Calculated properties

r2SCAN+rVV10 gives cubic HfW2(111) grown on hexagonal beryllium oxide (0001)A a shortest interfacial contact distance of 2.29 Å and an interface dipole potential step ΔV of 1.01 eV.
r2SCAN+rVV10 predicts that P-6m2 TaN(11-20) on Pnma NdBO3(101) has a shortest interfacial contact distance of 2.06 Å and an interface dipole potential step ΔV of 2.41 eV.
r2SCAN+rVV10 gives CsCl-type HoHg(100) grown on tetragonal BaHfN2(001) a shortest interfacial contact distance of 2.27 Å and an interface dipole potential step ΔV of 3.04 eV.
r2SCAN+rVV10 predicts that P6/mmm YCu5(10-10) on Pm-3m BaZrO3(100) has a shortest interfacial contact distance of 2.07 Å and an interface dipole potential step ΔV of 1.30 eV.
r2SCAN+rVV10 gives cubic TbHg(110) grown on cubic YNiBi(110) a shortest interfacial contact distance of 2.73 Å and an interface dipole potential step ΔV of 0.16 eV.
r2SCAN+rVV10 predicts that fcc silver(100) grown on orthorhombic barium germanate (001) has a shortest interfacial contact distance of 2.36 Å and an interface dipole potential step ΔV of 1.52 eV.
r2SCAN+rVV10 predicts that WC-type molybdenum phosphide (10-10) grown on tetragonal NaMgAs(001) has a shortest interfacial contact distance of 3.11 Å and an interface dipole potential step ΔV of 2.30 eV.
r2SCAN+rVV10 gives P63/mmc Er(0001) on I4/mmm Ca4P2O(001) a shortest interfacial contact distance of 2.95 Å and an interface dipole potential step ΔV of 1.50 eV.
r2SCAN+rVV10 gives P42/n Hf3Ge(100) on R-3 La4Ti3O12(10-14) a shortest interfacial contact distance of 1.97 Å and an interface dipole potential step ΔV of 0.82 eV.
r2SCAN+rVV10 predicts that WC-type molybdenum phosphide (10-10) grown on cubic indium arsenide (110) has a shortest interfacial contact distance of 2.36 Å and an interface dipole potential step ΔV of 0.92 eV.
r2SCAN+rVV10 predicts that fcc lead(100) grown on trigonal germanium dioxide (10-11) has a shortest interfacial contact distance of 2.28 Å and an interface dipole potential step ΔV of -1.48 eV.
r2SCAN+rVV10 gives I4/mmm Pt2Si(112) on F-43m ScAuSn(110) a shortest interfacial contact distance of 2.55 Å and an interface dipole potential step ΔV of 1.17 eV.
r2SCAN+rVV10 gives P6/mmm MgB2(0001) on Pmc21 InGaN2(100) [wurtzite (11-20)] a shortest interfacial contact distance of 1.57 Å and an interface dipole potential step ΔV of 1.35 eV.
r2SCAN+rVV10 predicts that fluorite-type nickel disilicide (111) grown on tetragonal palladium(II) selenide (100) has a shortest interfacial contact distance of 2.33 Å and an interface dipole potential step ΔV of -0.70 eV.
r2SCAN+rVV10 gives cubic Ba3SnO(100) grown on cubic ruthenium disulfide (100) a shortest interfacial contact distance of 3.02 Å and an interface dipole potential step ΔV of -1.88 eV.
r2SCAN+rVV10 gives orthorhombic germanium monosulfide (001) grown on silica(001) (P41212) a shortest interfacial contact distance of 1.86 Å and an interface dipole potential step ΔV of -2.05 eV.